compound, space group, theory, result
Y3Zr, Pmm2, PET-OMAD-S (machine-learned potential), formation energy 0.07 eV/atom
Zr4Te3S, Pm, MACE-MPA-0 (machine-learned potential), formation energy -0.99 eV/atom
Y3NiZn2Al3, P-62m, TM, calculated band gap E_g 0.00 eV
Cs3ClBr2, P-3m1, LDA, average electron effective mass 0.38 m0